Relaxed structures from a DFT study of these cases:
- a 2-atom Re cluster on Ti(0001)
- a single Re adatom on Ti(0001)
- a 3-atom Re cluster on Ti(0001)
- a 4-atom Re cluster on Ti(0001)
- a 5-atom Re cluster on Ti(0001)
- a 6-atom Re cluster on Ti(0001)

They can include metastable forms and reference structures, such as a clean host or a free molecule. Learned potentials proposed many of the starting structures, and made any amorphous part.

A slab (Re6Ti64, net moment 11.3 μB), relaxed in PBEsol with the first 32 atoms held:
70
Lattice="11.6044 0 0 5.8022 10.0497 0 0 0 25.1666" pbc="T T F"
Ti 0 0 1.982
Ti 2.901 0 1.982
Ti 5.802 0 1.982
Ti 8.703 0 1.982
Ti 1.45 2.512 1.982
Ti 4.352 2.512 1.982
Ti 7.253 2.512 1.982
Ti 10.154 2.512 1.982
Ti 2.901 5.025 1.982
Ti 5.802 5.025 1.982
Ti 8.703 5.025 1.982
Ti 11.604 5.025 1.982
Ti 4.352 7.537 1.982
Ti 7.253 7.537 1.982
Ti 10.154 7.537 1.982
Ti 13.055 7.537 1.982
Ti 2.901 1.675 4.273
Ti 5.802 1.675 4.273
Ti 8.703 1.675 4.273
Ti 11.604 1.675 4.273
Ti 4.352 4.187 4.273
Ti 7.253 4.187 4.273
Ti 10.154 4.187 4.273
Ti 13.055 4.187 4.273
Ti 5.802 6.7 4.273
Ti 8.703 6.7 4.273
Ti 11.604 6.7 4.273
Ti 14.506 6.7 4.273
Ti 7.253 9.212 4.273
Ti 10.154 9.212 4.273
Ti 13.055 9.212 4.273
Ti 15.956 9.212 4.273
Ti 8.773 5.072 6.437
Ti 10.189 2.52 6.477
Ti 5.795 5.03 6.513
Ti 11.654 5.066 6.497
Ti 1.561 2.504 6.637
Ti 7.282 2.528 6.602
Ti 7.17 7.541 6.567
Ti 10.206 7.618 6.637
Ti 8.724 0.016 6.691
Ti 4.384 2.429 6.689
Ti 14.446 5.091 6.663
Ti 15.782 7.523 6.739
Ti 13.019 7.563 6.685
Ti 5.739 9.896 6.678
Ti 5.825 0.097 6.776
Ti 8.578 9.989 6.79
Ti 11.629 1.553 8.671
Ti 4.305 4.214 8.732
Ti 10.085 4.151 8.684
Ti 8.603 6.835 8.733
Ti 7.334 4.386 8.753
Ti 5.651 6.693 8.805
Ti 2.985 1.675 8.941
Ti 8.771 1.702 8.88
Ti 12.882 4.07 8.911
Ti 11.467 6.582 8.929
Ti 13.043 9.18 8.881
Ti 10.164 9.3 8.901
Ti 14.272 6.632 9.021
Ti 7.142 9.077 9.001
Ti 15.867 9.176 8.996
Ti 5.956 1.902 9.084
Re 10.81 2.872 10.574
Re 5.915 4.161 10.608
Re 9.401 5.368 10.697
Re 7.123 6.393 10.657
Re 8.231 3.151 10.803
Re 11.893 5.112 10.827

A slab (Re6Ti64, net moment 10.8 μB), relaxed in PBEsol with the first 32 atoms held:
70
Lattice="11.6044 0 0 5.8022 10.0497 0 0 0 25.1666" pbc="T T F"
Ti 0 0 1.982
Ti 2.901 0 1.982
Ti 5.802 0 1.982
Ti 8.703 0 1.982
Ti 1.45 2.512 1.982
Ti 4.352 2.512 1.982
Ti 7.253 2.512 1.982
Ti 10.154 2.512 1.982
Ti 2.901 5.025 1.982
Ti 5.802 5.025 1.982
Ti 8.703 5.025 1.982
Ti 11.604 5.025 1.982
Ti 4.352 7.537 1.982
Ti 7.253 7.537 1.982
Ti 10.154 7.537 1.982
Ti 13.055 7.537 1.982
Ti 2.901 1.675 4.273
Ti 5.802 1.675 4.273
Ti 8.703 1.675 4.273
Ti 11.604 1.675 4.273
Ti 4.352 4.187 4.273
Ti 7.253 4.187 4.273
Ti 10.154 4.187 4.273
Ti 13.055 4.187 4.273
Ti 5.802 6.7 4.273
Ti 8.703 6.7 4.273
Ti 11.604 6.7 4.273
Ti 14.506 6.7 4.273
Ti 7.253 9.212 4.273
Ti 10.154 9.212 4.273
Ti 13.055 9.212 4.273
Ti 15.956 9.212 4.273
Ti 7.175 2.48 6.473
Ti 8.669 4.998 6.461
Ti 11.612 5.078 6.487
Ti 4.24 2.466 6.615
Ti 10.238 2.559 6.553
Ti 5.853 5.071 6.561
Ti 14.512 5.123 6.608
Ti 10.216 7.548 6.585
Ti 14.505 9.953 6.623
Ti 1.448 2.428 6.688
Ti 4.435 7.472 6.748
Ti 7.146 7.593 6.691
Ti 13.193 7.553 6.717
Ti 11.637 9.946 6.691
Ti 11.546 0.112 6.796
Ti 8.77 9.98 6.831
Ti 8.754 1.695 8.654
Ti 4.381 4.19 8.724
Ti 13.059 4.252 8.698
Ti 10.126 4.431 8.725
Ti 8.725 6.804 8.717
Ti 5.701 1.688 8.775
Ti 7.367 4.041 8.76
Ti 11.728 6.737 8.808
Ti 7.173 9.247 8.928
Ti 15.945 9.175 8.893
Ti 2.809 1.726 8.973
Ti 14.615 6.711 8.994
Ti 10.23 9.104 9.033
Ti 13.07 9.321 9.006
Ti 11.528 1.907 9.136
Ti 5.887 6.473 9.118
Re 7.229 1.729 10.587
Re 5.894 3.874 10.628
Re 11.486 4.218 10.611
Re 10.181 6.449 10.612
Re 9.266 3.133 10.82
Re 8.026 5.24 10.803

A slab (Re6Ti64, net moment 11.1 μB), relaxed in PBEsol with the first 32 atoms held:
70
Lattice="11.6044 0 0 5.8022 10.0497 0 0 0 25.1666" pbc="T T F"
Ti 0 0 1.982
Ti 2.901 0 1.982
Ti 5.802 0 1.982
Ti 8.703 0 1.982
Ti 1.45 2.512 1.982
Ti 4.352 2.512 1.982
Ti 7.253 2.512 1.982
Ti 10.154 2.512 1.982
Ti 2.901 5.025 1.982
Ti 5.802 5.025 1.982
Ti 8.703 5.025 1.982
Ti 11.604 5.025 1.982
Ti 4.352 7.537 1.982
Ti 7.253 7.537 1.982
Ti 10.154 7.537 1.982
Ti 13.055 7.537 1.982
Ti 2.901 1.675 4.273
Ti 5.802 1.675 4.273
Ti 8.703 1.675 4.273
Ti 11.604 1.675 4.273
Ti 4.352 4.187 4.273
Ti 7.253 4.187 4.273
Ti 10.154 4.187 4.273
Ti 13.055 4.187 4.273
Ti 5.802 6.7 4.273
Ti 8.703 6.7 4.273
Ti 11.604 6.7 4.273
Ti 14.506 6.7 4.273
Ti 7.253 9.212 4.273
Ti 10.154 9.212 4.273
Ti 13.055 9.212 4.273
Ti 15.956 9.212 4.273
Ti 14.48 5.063 6.436
Ti 1.503 2.376 6.513
Ti 11.478 5.02 6.469
Ti 4.297 7.415 6.531
Ti 13.096 7.557 6.496
Ti 0.124 0.066 6.631
Ti 8.623 0.121 6.555
Ti 4.37 2.408 6.58
Ti 5.916 5.107 6.604
Ti 10.078 7.593 6.625
Ti 8.739 9.937 6.72
Ti 11.585 10.012 6.683
Ti 10.252 2.49 6.801
Ti 8.712 5.026 6.791
Ti 7.113 7.58 6.771
Ti 7.234 2.612 6.877
Ti 13.013 4.068 8.452
Ti 16.013 9.257 8.505
Ti 4.366 4.143 8.593
Ti 11.549 6.709 8.716
Ti 2.937 1.625 8.832
Ti 8.668 6.794 8.929
Ti 13.252 9.145 8.869
Ti 5.764 1.642 8.965
Ti 8.803 1.587 8.953
Ti 11.744 1.74 9.036
Ti 10.153 4.209 8.961
Ti 7.116 4.38 9.033
Ti 7.231 9.227 8.975
Ti 10.319 9.187 8.997
Ti 14.359 6.452 9.081
Ti 5.62 6.821 9.11
Re 2.75 3.57 10.491
Re 12.266 5.122 10.474
Re 15.228 8.283 10.514
Re 4.609 5.258 10.749
Re 12.388 7.933 10.706
Re 14.143 6.333 11.559

A slab (Re6Ti64, net moment 15.4 μB), relaxed in r2SCAN+rVV10 with the first 32 atoms held:
70
Lattice="11.712 0 0 5.856 10.1429 0 0 0 25.4" pbc="T T F"
Ti 0 0 2
Ti 2.928 0 2
Ti 5.856 0 2
Ti 8.784 0 2
Ti 1.464 2.535 2
Ti 4.392 2.535 2
Ti 7.32 2.535 2
Ti 10.248 2.535 2
Ti 2.928 5.072 2
Ti 5.856 5.072 2
Ti 8.784 5.072 2
Ti 11.712 5.072 2
Ti 4.392 7.607 2
Ti 7.32 7.607 2
Ti 10.248 7.607 2
Ti 13.176 7.607 2
Ti 2.928 1.691 4.313
Ti 5.856 1.691 4.313
Ti 8.784 1.691 4.313
Ti 11.712 1.691 4.313
Ti 4.392 4.226 4.313
Ti 7.32 4.226 4.313
Ti 10.248 4.226 4.313
Ti 13.176 4.226 4.313
Ti 5.856 6.762 4.313
Ti 8.784 6.762 4.313
Ti 11.712 6.762 4.313
Ti 14.64 6.762 4.313
Ti 7.32 9.297 4.313
Ti 10.248 9.297 4.313
Ti 13.176 9.297 4.313
Ti 16.104 9.297 4.313
Ti 8.826 5.108 6.528
Ti 10.248 2.536 6.554
Ti 5.859 5.058 6.6
Ti 11.761 5.096 6.605
Ti 1.539 2.538 6.71
Ti 7.343 2.541 6.705
Ti 7.248 7.603 6.668
Ti 10.297 7.65 6.73
Ti 8.814 0.02 6.792
Ti 5.871 0.086 6.849
Ti 4.41 2.454 6.809
Ti 14.601 5.104 6.794
Ti 13.144 7.619 6.828
Ti 15.965 7.574 6.844
Ti 5.817 9.999 6.78
Ti 8.671 10.091 6.878
Ti 11.703 1.616 8.752
Ti 10.2 4.199 8.798
Ti 8.702 6.868 8.848
Ti 4.38 4.255 8.873
Ti 7.418 4.408 8.881
Ti 5.743 6.728 8.92
Ti 8.85 1.749 8.999
Ti 13.033 4.141 9.017
Ti 13.163 9.318 9.003
Ti 10.254 9.381 9.016
Ti 2.929 1.692 9.069
Ti 11.594 6.649 9.069
Ti 16.032 9.26 9.096
Ti 6.005 1.921 9.231
Ti 14.458 6.69 9.158
Ti 7.217 9.168 9.152
Re 10.921 2.894 10.687
Re 6.007 4.265 10.749
Re 9.51 5.422 10.819
Re 7.221 6.484 10.784
Re 8.352 3.219 10.938
Re 12 5.145 10.956

A slab (Re6Ti64, net moment 14.6 μB), relaxed in RPBE with the first 32 atoms held:
70
Lattice="11.8676 0 0 5.9338 10.2777 0 0 0 25.7376" pbc="T T F"
Ti 0 0 2.027
Ti 2.967 0 2.027
Ti 5.934 0 2.027
Ti 8.9 0 2.027
Ti 1.483 2.569 2.027
Ti 4.451 2.569 2.027
Ti 7.418 2.569 2.027
Ti 10.384 2.569 2.027
Ti 2.967 5.139 2.027
Ti 5.934 5.139 2.027
Ti 8.9 5.139 2.027
Ti 11.867 5.139 2.027
Ti 4.451 7.708 2.027
Ti 7.418 7.708 2.027
Ti 10.384 7.708 2.027
Ti 13.351 7.708 2.027
Ti 2.967 1.713 4.37
Ti 5.934 1.713 4.37
Ti 8.9 1.713 4.37
Ti 11.867 1.713 4.37
Ti 4.451 4.282 4.37
Ti 7.418 4.282 4.37
Ti 10.384 4.282 4.37
Ti 13.351 4.282 4.37
Ti 5.934 6.852 4.37
Ti 8.9 6.852 4.37
Ti 11.867 6.852 4.37
Ti 14.835 6.852 4.37
Ti 7.418 9.421 4.37
Ti 10.384 9.421 4.37
Ti 13.351 9.421 4.37
Ti 16.318 9.421 4.37
Ti 10.401 2.568 6.631
Ti 8.955 5.172 6.596
Ti 5.929 5.128 6.68
Ti 11.911 5.172 6.67
Ti 7.354 7.707 6.729
Ti 1.574 2.568 6.788
Ti 7.443 2.577 6.766
Ti 14.786 5.18 6.841
Ti 10.439 7.76 6.801
Ti 5.887 10.127 6.841
Ti 8.93 0.01 6.85
Ti 5.959 0.091 6.922
Ti 4.476 2.488 6.863
Ti 13.314 7.714 6.863
Ti 16.169 7.686 6.891
Ti 8.79 10.231 6.933
Ti 11.887 1.618 8.869
Ti 10.335 4.244 8.905
Ti 4.432 4.307 8.965
Ti 7.511 4.468 8.991
Ti 5.824 6.837 9.012
Ti 8.815 6.96 8.959
Ti 3.004 1.714 9.13
Ti 8.97 1.759 9.09
Ti 13.186 4.189 9.128
Ti 13.345 9.411 9.072
Ti 10.393 9.51 9.081
Ti 11.747 6.722 9.168
Ti 14.644 6.797 9.203
Ti 7.331 9.285 9.191
Ti 16.247 9.381 9.171
Ti 6.087 1.951 9.297
Re 11.062 2.944 10.823
Re 6.085 4.284 10.874
Re 9.627 5.472 10.946
Re 7.315 6.535 10.909
Re 8.447 3.237 11.054
Re 12.145 5.209 11.099

A slab (Re6Ti64, net moment 15.8 μB), relaxed in r2SCAN+rVV10 with the first 32 atoms held:
70
Lattice="11.712 0 0 5.856 10.1429 0 0 0 25.4" pbc="T T F"
Ti 0 0 2
Ti 2.928 0 2
Ti 5.856 0 2
Ti 8.784 0 2
Ti 1.464 2.535 2
Ti 4.392 2.535 2
Ti 7.32 2.535 2
Ti 10.248 2.535 2
Ti 2.928 5.072 2
Ti 5.856 5.072 2
Ti 8.784 5.072 2
Ti 11.712 5.072 2
Ti 4.392 7.607 2
Ti 7.32 7.607 2
Ti 10.248 7.607 2
Ti 13.176 7.607 2
Ti 2.928 1.691 4.313
Ti 5.856 1.691 4.313
Ti 8.784 1.691 4.313
Ti 11.712 1.691 4.313
Ti 4.392 4.226 4.313
Ti 7.32 4.226 4.313
Ti 10.248 4.226 4.313
Ti 13.176 4.226 4.313
Ti 5.856 6.762 4.313
Ti 8.784 6.762 4.313
Ti 11.712 6.762 4.313
Ti 14.64 6.762 4.313
Ti 7.32 9.297 4.313
Ti 10.248 9.297 4.313
Ti 13.176 9.297 4.313
Ti 16.104 9.297 4.313
Ti 11.608 5.077 6.547
Ti 14.616 5.115 6.517
Ti 8.708 0.099 6.647
Ti 1.51 2.409 6.622
Ti 4.353 7.479 6.611
Ti 13.235 7.639 6.602
Ti 0.09 0.06 6.74
Ti 4.393 2.448 6.673
Ti 5.964 5.146 6.686
Ti 10.178 7.655 6.732
Ti 8.825 10.07 6.841
Ti 11.715 10.116 6.802
Ti 10.347 2.524 6.888
Ti 7.302 2.623 6.937
Ti 8.803 5.054 6.887
Ti 7.207 7.629 6.864
Ti 13.152 4.121 8.566
Ti 16.116 9.297 8.63
Ti 4.398 4.205 8.691
Ti 11.679 6.779 8.828
Ti 2.958 1.673 8.98
Ti 13.349 9.241 9.017
Ti 8.881 1.64 9.059
Ti 5.824 1.688 9.105
Ti 10.274 4.235 9.102
Ti 8.758 6.805 9.062
Ti 7.309 9.319 9.079
Ti 10.389 9.272 9.128
Ti 11.842 1.754 9.189
Ti 7.184 4.405 9.182
Ti 14.508 6.524 9.196
Ti 5.683 6.894 9.203
Re 2.796 3.645 10.633
Re 12.401 5.166 10.583
Re 15.363 8.365 10.659
Re 4.671 5.313 10.839
Re 12.534 7.969 10.85
Re 14.297 6.39 11.676

A slab (Re6Ti64, net moment 16.3 μB), relaxed in RPBE with the first 32 atoms held:
70
Lattice="11.8676 0 0 5.9338 10.2777 0 0 0 25.7376" pbc="T T F"
Ti 0 0 2.027
Ti 2.967 0 2.027
Ti 5.934 0 2.027
Ti 8.9 0 2.027
Ti 1.483 2.569 2.027
Ti 4.451 2.569 2.027
Ti 7.418 2.569 2.027
Ti 10.384 2.569 2.027
Ti 2.967 5.139 2.027
Ti 5.934 5.139 2.027
Ti 8.9 5.139 2.027
Ti 11.867 5.139 2.027
Ti 4.451 7.708 2.027
Ti 7.418 7.708 2.027
Ti 10.384 7.708 2.027
Ti 13.351 7.708 2.027
Ti 2.967 1.713 4.37
Ti 5.934 1.713 4.37
Ti 8.9 1.713 4.37
Ti 11.867 1.713 4.37
Ti 4.451 4.282 4.37
Ti 7.418 4.282 4.37
Ti 10.384 4.282 4.37
Ti 13.351 4.282 4.37
Ti 5.934 6.852 4.37
Ti 8.9 6.852 4.37
Ti 11.867 6.852 4.37
Ti 14.835 6.852 4.37
Ti 7.418 9.421 4.37
Ti 10.384 9.421 4.37
Ti 13.351 9.421 4.37
Ti 16.318 9.421 4.37
Ti 11.759 5.133 6.631
Ti 14.818 5.176 6.601
Ti 8.828 0.108 6.713
Ti 1.532 2.446 6.679
Ti 4.462 2.48 6.746
Ti 4.403 7.59 6.684
Ti 13.395 7.722 6.654
Ti 0.118 0.06 6.784
Ti 6.037 5.208 6.768
Ti 10.32 7.757 6.793
Ti 11.859 10.244 6.844
Ti 7.295 7.742 6.929
Ti 8.943 10.186 6.889
Ti 10.467 2.555 6.953
Ti 7.403 2.659 7.023
Ti 8.915 5.141 6.954
Ti 13.323 4.178 8.698
Ti 16.362 9.455 8.716
Ti 4.459 4.257 8.834
Ti 11.828 6.86 8.947
Ti 3 1.69 9.046
Ti 8.99 1.625 9.14
Ti 5.889 1.683 9.148
Ti 8.873 6.942 9.127
Ti 13.542 9.345 9.089
Ti 12 1.76 9.198
Ti 10.405 4.306 9.166
Ti 7.287 4.472 9.224
Ti 7.398 9.44 9.157
Ti 10.548 9.392 9.191
Ti 14.69 6.62 9.325
Ti 5.741 6.957 9.293
Re 2.836 3.699 10.742
Re 12.576 5.266 10.747
Re 15.55 8.487 10.763
Re 4.685 5.432 11.024
Re 12.664 8.121 10.96
Re 14.46 6.525 11.84
